{"compound": "bare InAs(110)", "system": "etch step (*As)(*AsH)(*F)InF2 → the surface without it + InF3(g) (InF3 leaving; once the site has reacted with 3 HF), 1.57 nm² cell", "method": "r2SCAN+rVV10", "remark": "not checked against measurements; it's only for a move to another site; the saddle may be that of another motion", "barrier height [eV]": 0.73, "Ea,rev (from an intermediate) [eV]": 0.66, "overall activation energy with desorption included, taken as the largest climb from any state to a later one [eV]": 2.60}